Compound & Symmetry & System & Theory & Remark & Result \\
\hline
Ru & - & - & LDA (VWN) & - & density of states within about 0.4 eV of the Fermi level 0.813 states/eV per atom \\
Ti3C2As & P63/mmc & neutral As interstitial, 48-atom cell & r2SCAN+D3(BJ) & - & density of states within about 0.4 eV of the Fermi level 0.360 states/eV per atom \\
ordered Zr0.5Ti0.5Se2 & P2/m & Sb-for-Zr substitution, on 1 of 4 sublattice sites & rVV10 & - & density of states within about 0.4 eV of the Fermi level 0.305 states/eV per atom \\
Nb-Mo-Co-Al compound Nb3Mo3CoAl & R3 & neutral vacancy on the Nb sublattice, 32 atoms/cell & hybrid DFT (HSE06) & - & density of states within about 0.4 eV of the Fermi level 0.627 states/eV per atom; spin polarisation near the Fermi level 9.21 %; net spin moment of the cell 9.962 μB; largest spin moment on one atom 2.260 μB \\
RuCu3O6 (ruthenium copper oxide) & R-3 & - & r2SCAN+rVV10 & - & density of states within about 0.4 eV of the Fermi level 0.378 states/eV per atom; spin polarisation near the Fermi level -23.11 %; largest spin moment on one atom 1.328 μB \\
Y-Ni-Zn compound Y2NiZn & Fm-3m & Cu-for-Ni substitution, doped with 12.5% copper & vdW-DF2 & - & density of states within about 0.4 eV of the Fermi level 0.824 states/eV per atom \\
Pt-Ni-Al compound PtNi5Al6 & Pmmm & neutral Pt-on-Al antisite (next to 6 Al, 6 Ni and 2 Pt), 24 atoms/cell & hybrid DFT (HSE06) & - & density of states within about 0.4 eV of the Fermi level 0.329 states/eV per atom \\
Ca-Ag compound CaAg5 & F-43m & neutral vacancy on the Ca sublattice, 24 atoms/cell & AM05 & doubtful & density of states within about 0.4 eV of the Fermi level 0.299 states/eV per atom \\
CoNi7Ge4 (cobalt nickel germanide) & Pm & Cu-for-Ni substitution (site 2 of 7), on 1 of 14 sublattice sites & r2SCAN+rVV10 & - & density of states within about 0.4 eV of the Fermi level 0.473 states/eV per atom \\
Cu-Au-In-Sn compound Cu2Au2In5Sn3 & Fmm2 & - & BEEF-vdW & - & density of states within about 0.4 eV of the Fermi level 0.344 states/eV per atom \\
Ti6Ga2N & P4/mmm & neutral Ga-on-Ti antisite (14-fold site), 36-atom cell & AM05 & - & density of states within about 0.4 eV of the Fermi level 1.048 states/eV per atom \\
TaNb7As2P6 & Cm & neutral Nb vacancy (site 2 of 7), 32-atom cell & HISS & - & density of states within about 0.4 eV of the Fermi level 0.290 states/eV per atom \\
Rb2PdAgF6 & I4/mmm & neutral F vacancy (site 2 of 2), 30-atom cell & DFT-PBEsol & - & density of states within about 0.4 eV of the Fermi level 0.236 states/eV per atom \\
ScNi5 & Cmmm & - & DFT-PBEsol & - & density of states within about 0.4 eV of the Fermi level 1.174 states/eV per atom; spin polarisation near the Fermi level -19.86 %; largest spin moment on one atom 0.298 μB \\
Sr-Au compound Sr7Au3 & P63mc & Ba-for-Sr substitution (site 1 of 3), doped with 7.14% barium & DFT-PBEsol & - & density of states within about 0.4 eV of the Fermi level 0.828 states/eV per atom \\
In-Al compound InAl2 & P-3m1 & Cd-for-Al substitution, on 1 of 18 sublattice sites & DFT-PBEsol & - & density of states within about 0.4 eV of the Fermi level 0.408 states/eV per atom \\
ZrTa3C4 & Pmmm & Sc substituting for Zr, 1 in 4 & hybrid DFT (HSE06) & - & density of states within about 0.4 eV of the Fermi level 0.270 states/eV per atom \\
Pt-Ni-Cu compound PtNi2Cu4 & R3m & Co-for-Cu substitution (next to 6 Cu, 3 Ni and 3 Pt), doped with 6.25% cobalt & DFT-PBEsol & - & density of states within about 0.4 eV of the Fermi level 0.877 states/eV per atom; spin polarisation near the Fermi level -21.25 %; net spin moment of the cell 3.065 μB; largest spin moment on one atom 1.755 μB \\
Sc4CuC2Sb & P-6m2 & Ga substituting for Sb, 1 in 4 & HISS & - & density of states within about 0.4 eV of the Fermi level 0.395 states/eV per atom \\
Sc-Ti-Ir compound Sc4TiIr5 & P4/mmm & Nb-for-Ti substitution, on 1 of 4 sublattice sites & DFT (r2SCAN) & - & density of states within about 0.4 eV of the Fermi level 0.448 states/eV per atom \\
Sc3Ru2Pt & P-3m1 & - & DFT (r2SCAN) & - & density of states within about 0.4 eV of the Fermi level 0.388 states/eV per atom \\
Nb-Ru-Ir compound Nb2RuIr9 & P4/mmm & neutral vacancy on the Ru sublattice, 48 atoms/cell & HSE12 & - & density of states within about 0.4 eV of the Fermi level 0.413 states/eV per atom \\
Ta-Ru-Pt compound Ta2RuPt & I4/mmm & - & DFT-PBEsol & - & density of states within about 0.4 eV of the Fermi level 0.722 states/eV per atom \\
Sr-Pd-In-Sn compound Sr2Pd3InSn4 & P-4m2 & neutral interstitial Sn, 30 atoms/cell & DFT-PBEsol & - & density of states within about 0.4 eV of the Fermi level 0.358 states/eV per atom \\